When a sheet of ordered GeSe0.5Te0.5 is calculated with DFT (LDA), the computed Eg is 0.56 eV.
When RhCo (P3m1) is calculated with MACE-MPA-0 (machine-learned potential), the bulk modulus B is 231 GPa.